First-principles data

## SnSiO4 (Cmmm, No. 65)
SCAN results
computed Eg: 2.95 eV

## AlSc3N4 (Pm-3m, No. 221)
PET-OMAD-S (machine-learned potential) results
polycrystalline longitudinal sound velocity: 10.10 km/s
shear sound speed (polycrystalline): 6.247 km/s
Debye temperature derived from elastic moduli: 935.1 K